Ge₃Bi₂Te₆ (space group R3̄m, #166), +1.8% shear strain between [1-100] and [0001] / rev-vdW-DF2 / harmonic mean of the directional hole effective masses 0.090 mₑ / elastic strain energy 0.905 meV atom⁻¹ / τ_shear 0.497 GPa
Hg₂Cd₄S₃Se₃ (space group P3m1, #156), -0.8% biaxial strain in the (0001) plane / GW (G₀W₀@r2SCAN) / computed band gap Eg 0.80 eV
Rb2HgSnSe4 (space group I-42m) / DFT-PBEsol / Debye temperature from elastic constants 148.2 K
TiMnAs (space group P6̄2m, #189), spins up-up-down / AM05 / computed band gap Eg 0.00 eV
Co₂Cu (space group P2/m, #10) / EAM (force field) / GH 62.04 GPa / polycrystalline Young's modulus (Hill) 165.0 GPa / VRH Poisson's ratio 0.330 / polycrystalline P-wave velocity 5.250 km s⁻¹ / isotropic aggregate VS 2.647 km s⁻¹ / Debye temperature from elastic constants 393.3 K
fcc Ir (space group Fm-3m), -3% biaxial strain in the (110) plane / MS2 / D(E) averaged from about 0.2 eV below to about 0.2 eV above EF 0.835 states/eV per atom / average electron speed at the Fermi level 8.307 10⁵ m/s / elastic strain energy 72.95 meV atom⁻¹ / average in-plane stress (σxx + σyy)/2 (tensile > 0) -29.04 GPa
Mo₃AlC₂ MAX phase / DFT-HSE06 / E_f -0.04 eV atom⁻¹
NbSi₂O₆ (space group P3̄1m, #162), +0.75% uniaxial strain along [0001] / PBEsol+DMFT / maximum PM-phase persistent d-shell moment 0.937 μ_B / largest unscreened (instantaneous) d-shell local moment 1.475 μ_B